Computed values

- ZrNbFe2P2 (Pmn2_1): DFT (LDA) (remark: doubtful: it includes the strain energy of another functional's geometry) E_form -1.16 eV atom⁻¹